## monoclinic ordered Sn₀.₇₅Si₀.₂₅O₂ (P2/m)
LAK results
mh* (harmonic average over directions): 1.657 mₑ

## CaBrCl (P2/m), -2.4% biaxial strain in the (001) plane
PBE+D3(BJ) results
remark: doubtful
mh* (harmonic average over directions): 1.335 mₑ

## BaFCl (P4/nmm), -1.5% biaxial strain in the (100) plane, other dimensions held
GLLB-SC results
mh* (harmonic average over directions): 1.665 mₑ

## monoclinic Ti₂ZrO₆ (C2), +1.5% equibiaxial strain in (100), other strain components zero
GGA-PBEsol results
remark: doubtful
mh* (harmonic average over directions): 1.753 mₑ